Computed values

ordered InP0.5Sb0.5 [#156], (11-20) surface, film thickness 6.6 Å | PET-OMat-S (machine-learned potential) | surface formation energy 0.3 J/m²
hexagonal Na3P [#194], (0001) surface, film thickness 8.8 Å | MACE-MPA-0 (machine-learned potential) | surface formation energy 0.3 J/m²
rocksalt LiCl [#225], (110) surface, film thickness 7.2 Å | PBE+D3(BJ) | surface formation energy 0.5 J/m²
SnMgN2 [#160], (11-20) surface, film thickness 6.8 Å | PBE+rVV10L (remark: doubtful: it includes the strain energy of another functional's geometry) | surface formation energy 1.5 J/m²
PdCo [#12], (001) surface, film thickness 8.7 Å | MACE-MPA-0 (machine-learned potential) | surface formation energy 1.7 J/m²
ordered AlP0.5As0.5 [#160], (11-20) surface, film thickness 17.7 Å | PBE+D3 (remark: doubtful: it includes the strain energy of another functional's geometry) | surface formation energy 1.0 J/m²
Sc3Y2N5 [#71], (010) surface, film thickness 4.7 Å | MACE-MPA-0 (machine-learned potential) | surface formation energy 1.0 J/m²
ordered Al0.2Sc0.8N [#87], (100) surface, film thickness 13.9 Å | PBEsol | surface formation energy 1.8 J/m²
Mg2AgSn2 [I41/amd], (001) surface, 5.2 Å film | PBEsol | surface formation energy 0.7 J/m²
Co [Fm-3m], (001) surface, 19.4 Å film | MEAM (force field) | surface formation energy 2.3 J/m² [expt.: Co (Fm-3m): mean surface energy = 2.282 J/m² (high temperature, near melting point)]
ordered In0.5Ga0.5As [#31], (100) surface, film thickness 4.1 Å | PBEsol | surface formation energy 0.5 J/m²
ScAl2In3N6 [C2/m], (010) surface, 14.1 Å film | PET-MAD-S 1.6 (machine-learned potential) | surface formation energy 2.4 J/m²